Simulation summary

rev-vdW-DF2 gives the band of the antisymmetric deformation of CH3 bonded to O (mixed with the antisymmetric deformation of CH3 bonded to C; 2 modes per cell) at the reacting site after the step N-H* + Hf(MeCp)2Me(OMe) → N-Hf(MeCp)2(OMe)* + CH4 on β-Si3N4(0001) with 6.0 NH2 and 6.0 NH per nm² (1.5 nm² cell) (remark: not checked against measurements; the product may have lower forms) an IR intensity per cell from the dynamic dipole normal to the surface of 5.4 km/mol. PBEsol gives the band of the Ge-Si stretch of SiH3 bonded to Ge (mixed with the motion of the slab's own bonds; one mode per cell) at the reacting site after the step SiH4(g) → SiH3* + H* (at neighbouring atoms of two dimers in one row (bare Si and bare Ge)) on pristine Si(001)(2×1) (in-plane cell area of 2.4 nm²) (remark: not checked against measurements; the product may have lower forms) an IR intensity per cell from the dynamic dipole normal to the surface of 0.0 km/mol.